Computed values

corundum-type Mg4Ta2O9 in No. 165 by r²SCAN -> conduction-band effective mass 1.42 m₀
Zn3SbI2Cl in Pm by HSE06 with spin-orbit coupling where it matters -> conduction-band effective mass 0.26 m₀